First-principles data

reaction Rh(acac)2* → Rh(acac)* + acac* on Al/Rh-terminated RhAl(110), acac: acetylacetonate by harmonic transition-state theory on RPBE//rev-vdW-DF2 (remark: the barrier may be far too high, as the path may not begin at the reactant's lowest pose) => 200 °C forward rate constant, log10(k/s⁻¹) 13.0, 300 °C forward rate constant, log10(k/s⁻¹) 13.1, 400 °C forward rate constant, log10(k/s⁻¹) 13.1, log₁₀(k_−1/s⁻¹), reverse step, per site with θ = 1 for each reacting adsorbate, T = 300 °C 6.3
the gas-phase dissociation SiCl2(OMe)⁻ → SiCl(OMe)⁻ + Cl by ωB97M-V//ωB97X-D3(BJ) (remark: not checked against measurements) => reaction energy for dissociation at 0 K 4.92 eV
clean W(110), reaction Hf(NMe2)4 → C8H23HfN4* + H* (by C-H scission; Hf(NMe2)4 = tetrakis(dimethylamido)hafnium) at a full inhibitor layer of 3-hexyne (bound by hexyne → C6H9* + ½ H2; 3.4 per nm²), 1.48 nm² periodic slab, gas held at 10 Pa by transition-state theory on optB88-vdW//r2SCAN+rVV10 (remark: not checked against measurements; a product has no bond to the surface, and might desorb; an unconfirmed saddle; assumes that the H is carried off; with estimated vibrations) => log10 of the net rate per site in s⁻¹ at 150 °C, ignoring competing reactions -16.0, log10 of the net rate per site in s⁻¹ at 250 °C, ignoring competing reactions -14.2, log10 of the net rate per site in s⁻¹ at 350 °C, ignoring competing reactions -13.0
homogeneous gas reaction SiHCl₃ + SiH₂ → SiH₃SiCl₃ (bond insertion) by transition-state theory with Eckart tunneling on PBE0-D3(BJ)//ωB97X-D3(BJ) (remark: the same calculation in ωB97M-V missed its lab check on rates; part of the path wasn't followed, so the barrier may be higher; overstated, as the saddle lies below the reactants; may be far slower at low pressure) => log₁₀ of the second-order rate constant (cm³ molecule⁻¹ s⁻¹) in the infinite-pressure limit at 100 °C -9.5, log₁₀ of the second-order rate constant (cm³ molecule⁻¹ s⁻¹) in the infinite-pressure limit at 200 °C -10.0, log₁₀ of the second-order rate constant (cm³ molecule⁻¹ s⁻¹) in the infinite-pressure limit at 300 °C -10.5, log₁₀ of the second-order rate constant (cm³ molecule⁻¹ s⁻¹) in the infinite-pressure limit at 400 °C -10.8
NaCl-type Al₀.₇₅Sc₀.₂₅N with Lu substituting 8.33% of the cations, 0 GPa, Al₃₂Sc₁₂Lu₄N₄₈ quasirandom supercell, single configuration by HSE06 on r2SCAN+rVV10 geometries (remark: the same calculation in r2SCAN+rVV10 missed its lab check) => energy relative to the wurtzite phase 167.4 meV per formula unit
gas-phase reaction [Pb(NEt2)2]2 → 2 Pb(NEt2)2 by PBE0-D3(BJ) (remark: not checked against measurements) => reaction enthalpy for dissociation at 298 K 138.9 kJ mol⁻¹, ΔS(298 K, 1 bar) for the reaction 230 J/(mol K)
clean Cu(111), reaction Ru(tmm)(CO)3 → Ru(tmm)(CO)2* + CO* (Ru(tmm)(CO)3 = tricarbonyl(trimethylenemethane)ruthenium) at a full inhibitor layer of hexanethiol (bound by HexSH → C6H13S* + ½ H2; 6.1 per nm²), 1.48 nm² periodic slab, gas held at 10 Pa by transition-state theory on rev-vdW-DF2//r2SCAN+rVV10 (remark: not checked against measurements; a surface atom is drawn up, over an unknown barrier; from a constrained structure, not a true saddle; with estimated vibrations) => log10 of the first-order rate constant for reaction of the adsorbed species, in s⁻¹, at 250 °C -71.2
Pbca Hf₀.₅Zr₀.₅O₂ doped with 3.12% Ge on the cation sublattice plus 1.56% uncompensated vacancies on the O sublattice, 0 GPa, Zr₁₆Hf₁₅GeO₆₃ quasirandom supercell, single configuration by HSE06 on r2SCAN+rVV10 geometries (remark: not checked against measurements) => HOMO energy relative to the polar Pca2_1 phase, anion-aligned -0.02 eV, lowest unoccupied level relative to that of the polar Pca21 phase, aligned at the anions 0.02 eV
bare Rh(111), Cl atom (bonded to Al, and to Rh of the surface; one of 2 alike) of intact adsorbed AlCl3, coverage 1.01 per nm² by RPBE ΔSCF on r2SCAN+rVV10 geometries (remark: not checked against measurements; at best metastable, as a reacted form is lower) => Cl 2p3/2 binding energy shift relative to Cl bonded to Al in gas-phase AlCl₃ (work function of the adsorbate-free surface added) -2.83 eV
one Cu atom on free-standing pristine monolayer 1H-WSe2, at 2% biaxial tension by r2SCAN+rVV10 (remark: not checked against measurements) => out-of-plane migration barrier through the layer from the landing site 1.46 eV
gas-phase dissociative electron attachment e⁻ + SnH2(OMe)2 → SnH2(OMe) + OCH3⁻ by PBE0-D3(BJ)//ωB97X-D3(BJ) (remark: not checked against measurements) => minimum energy thermochemically required for the reaction at 0 K 1.75 eV
B-tantalum pentoxide, tantalum-site zinc (ZnTa) by DD-RSH-CAM => d_min(Zn–O), q = -2 1.99 Å, magnitude of the Zn displacement from its lattice site for defect charge -2 0.14 Å, d_min(Zn–O), q = -3 1.95 Å, magnitude of the Zn displacement from its lattice site for defect charge -3 0.05 Å
amorphous WO₃ slab with a surface OH density of 4.1 per nm², modeling the native oxide on tungsten, reaction [C4H12NSi]H* + MoCl5 → [C4H12NSi]MoCl4* + HCl at a full inhibitor layer of bis(dimethylamino)dimethylsilane (bound by SiMe2(NMe2)2 + 2 H* → SiC4H13N* + C2H7N; 2.0 per nm²), 1.46 nm² periodic slab, gas held at 10 Pa by transition-state theory on r2SCAN+rVV10 (remark: not checked against measurements; a product has no bond to the surface, and might desorb; one patch of a glass that a learned potential made; other bonds change too; the reference layer relaxed to a lower form; with estimated vibrations) => log10 of the net rate per site in s⁻¹ at 250 °C, ignoring competing reactions 3.7, log10 of the net rate per site in s⁻¹ at 400 °C, ignoring competing reactions 2.9, log10 of the net rate per site in s⁻¹ at 550 °C, ignoring competing reactions 2.4
gallium phosphide, phosphorus-site sulfur (SP) by HSE06 (remark: this method missed its lab check) => maximum stable charge state, q_max 1 e, lowest stable net charge 0.00 e
the gas-phase dissociative ionization e⁻ + AlF2I → AlFI + F⁺ + 2 e⁻ by B2GP-PLYP-D3(BJ)//ωB97X-D3(BJ) (remark: not checked against measurements) => minimum energy thermochemically required for the reaction at 0 K 23.86 eV
H at the coincidence interface of Cu(111) with two sheets of graphene, most stable site, one solute atom per 0.66 nm², matched at 12:13 surface cells, rotated by 16.1°, graphene strained by -1.5% and -1.5% by r2SCAN+rVV10 (remark: an idealized interface, with no sites tried inside the graphene) => smallest H-Cu spacing around the H solute 1.70 Å, atoms-in-molecules (AIM) charge of the H solute atom -0.30 e, Hirshfeld magnetic moment of the H solute 0.00 μB, Voronoi polyhedral volume of the H solute atom 10.1 Å³
one Li atom on a free-standing 1H-MoSe₂ sheet with an O impurity on one Se site of the upper surface, transition state for permeation through the layer by r2SCAN+rVV10 => sheet deformation energy 2.52 eV
gas-phase reaction Hf(NMe2)4(SMe2) → Hf(NMe2)4 + Me2S by r2SCAN-D4//PBE0-D3(BJ) (remark: not checked against measurements) => bond dissociation enthalpy, ΔH_298 36.7 kJ mol⁻¹
an adlayer of atomic O on Ir(211), 1.09 nm² cell by rev-vdW-DF2 => work function at a coverage of 7.3 per nm² 6.81 eV, adsorbate Bader charge, averaged over the adlayer, at 7.3 adsorbates/nm² -0.69 e, work function at a coverage of 9.1 per nm² 6.91 eV, adsorbate Bader charge, averaged over the adlayer, at 9.1 adsorbates/nm² -0.69 e, work function at a coverage of 11.0 per nm² 6.22 eV, adsorbate Bader charge, averaged over the adlayer, at 11.0 adsorbates/nm² -0.72 e
amorphous Si₃N₄ with 4.3 NH₂ and 4.3 NH per 100 Å² of surface, reaction N-H* + MoO2Cl2 → N-MoO2Cl* + HCl at a full inhibitor layer of butylamine (bound by BuNH2 → C4H11N*; 1.7 per nm²), in-plane cell area 1.16 nm² by HSE06-D3(BJ)//r2SCAN+rVV10 (remark: not checked against measurements; an unconfirmed saddle; its edge-sharing tetrahedra may be unusually reactive; one patch of a glass that a learned potential made; the slab has a lower form) => saddle-point energy relative to the isolated reactants -1.47 eV, barrier height measured from the adsorbed state 0.49 eV
amorphous Ga-Zn oxide (Ga:Zn = 1:5), Zn atom (bonded to 4 O; 3.43 Å from the defect) at interstitial H (charge -1; as H on metal; nearest metals Zn at 1.7 Å, Zn at 2.0 Å, Zn at 2.2 Å, Zn at 3.0 Å and Ga at 3.2 Å) by r²SCAN (remark: not checked against measurements; a learned potential made the glass; usually not the lowest form at this charge; without the cell's charged background, about 0.2 eV higher per unit of positive charge; with the core hole its sign may differ) => initial-state chemical shift of the Zn 1s binding energy from its mean in the defect-free film -0.49 eV, initial-state Zn 1s core-level binding energy shift relative to the same atom in the defect-free structure -0.24 eV
β-gallium oxide, lithium interstitial (Liᵢ), charge +1, atom: Ga with 6 O at 1.88 to 2.13 Å and 1 Li at 2.30 Å, 2.3 Å from the defect by PBEsol ΔSCF on r2SCAN geometries (remark: such values missed their lab check, which had only other elements) => Ga 2p core-level shift relative to the same site in the perfect crystal 0.61 eV, Ga 2p core-level shift with respect to the site-averaged pristine bulk value 0.55 eV
amorphous Al2O3 with 7.2 OH per nm², MoO2Cl2 adsorbed on a full inhibitor layer of phenol (bound by phenol + OH* → C6H5O* + H2O; 3.6 per nm²), less one molecule per cell,, 1.11 nm² cell by transition-state theory on optB88-vdW//r2SCAN+rVV10 (remark: not checked against measurements; one patch of a glass that a learned potential made; the slab has a lower form; with estimated vibrations) => Arrhenius parameter E_a of molecular desorption at 400 °C 1.24 eV, log10 k_des (k_des in s⁻¹) for desorption of the intact molecule at 250 °C 6.1, log10 k_des (k_des in s⁻¹) for desorption of the intact molecule at 400 °C 8.7, log10 k_des (k_des in s⁻¹) for desorption of the intact molecule at 550 °C 10.4
fluorinated wurtzite ZnO(10-10), with 11.9 F per nm², surface O atom (bonded to 3 Zn; 1.8 Å below the surface's top heavy atom; one of 4 alike) by r2SCAN+rVV10 (remark: the surface is metastable, as it has a lower form) => shortest O-Zn bond distance 1.83 Å, longest O–Zn bond length 1.90 Å
an O vacancy with added NH near the interface of amorphous Al2O3 on amorphous InGaZnO4, 0.4 Å into the amorphous Al2O3 from interface 2 by HSE06 (remark: one site in one model; a metastable level; the passivant doesn't stay bonded at the defect; this method missed its lab check) => +2/+1 CTL referenced to the VBM of amorphous InGaZnO₄ 1.62 eV, +1/0 CTL referenced to the VBM of amorphous InGaZnO₄ 1.31 eV
gas-phase dissociative ionization e⁻ + tBuNHNH2 → NHtBu⁺ (rearranged) + NH2 + 2 e⁻, parent molecule: tert-butylhydrazine by B2GP-PLYP-D3(BJ)//ωB97X-D3(BJ) (remark: this method's mean absolute error is over its lab check's limit) => minimum energy thermochemically required for the reaction at 0 K 7.52 eV
AlN in the amorphous state, reaction Al-N + NH3 → Al-NH2 + H-N of one molecule with one Al-N bond, at one 2.06 Å bond picked as typical, with the attacked Al bonded to 4 N, and the leaving N to 5 Al at angles of 90°, 96°, 110° and 154° to the bond, in the product by r2SCAN+rVV10 (remark: a learned potential made the glass; other bonds change too; the molecule falls apart with no barrier) => r(Al_attacked–N_leaving) 3.09 Å, distance from the molecule-derived N to the attacked Al site 1.94 Å, r(N_mol···H_transferred) 1.96 Å, distance between the leaving N and the transferred H 1.02 Å
N on O's site with added H near the interface of amorphous SiO₂ on amorphous InGaZnO₄ (model 2), d_int = 1.5 Å (in a-InGaZnO₄, from interface #1) by r²SCAN (remark: one site in one model; one charge is only metastable; the glass itself may hold the carrier; the passivant doesn't stay bonded at the defect; the same calculation in HSE06 missed its lab check) => +1/0 CTL referenced to the VBM of amorphous InGaZnO₄ -0.24 eV
Si-Si bond cleavage in Si(SiH₃)(OH)F-SiH₃ (a cluster model of silicon) by OH⁻ in aqueous solution, 3 extra explicit H2O, [etchant] = 1 M, associative pathway by LC-ωPBE-D3(BJ)/SMD//B3LYP-D4 (remark: this method missed its lab check) => ΔG of the product complex vs. separated reactants (25 °C) -124.2 kJ mol⁻¹
H–Si(110) (every top-layer Si singly H-terminated), reaction BuSH → SBu* + H* (by S-H scission, opening one of the surface's Si-Si bonds; BuSH = butanethiol), in-plane cell area 1.25 nm² by HSE06-D3(BJ)//r2SCAN+rVV10 (remark: r2SCAN+rVV10 missed its lab check on barriers) => barrier height measured from the adsorbed state 1.60 eV, saddle-point energy relative to the isolated reactants 1.13 eV
gas-phase ion-pair formation e⁻ + Ni(CO)3(SMe2) → Ni(CO)2(SMe2)⁻ + CO⁺ + e⁻ by PBE0-D3(BJ)//ωB97X-D3(BJ) (remark: not checked against measurements; the double hybrid and the other functionals disagree) => minimum energy thermochemically required for the reaction at 0 K 14.79 eV
gaseous GaF3(NCMe), name: (acetonitrile)trifluorogallium by r2SCAN-D4//ωB97X-D3(BJ) (remark: not checked against measurements) => ionization energy without geometry relaxation 11.87 eV, adiabatic ionization energy 11.36 eV, EA (adiabatic) 1.29 eV, vertical detachment energy of the anion 2.99 eV